We ran rVV10 on monoclinic MoGeO2 (space group C2/m, monoclinic) and found that its mean distance from the Ge site to its 2 nearest neighbours is 2.196 Å.